Q: What does PBEsol give for O transport along the Σ7 symmetric tilt grain boundary of fcc Cu (boundary plane (321), tilt axis [1̄11]) (remark: the same calculation in r2SCAN missed its lab check)?
A: The migration barrier of the interstitial O (along [-111]) is 0.63 eV and the migration barrier of the interstitial O (along [1-45]) is 0.63 eV.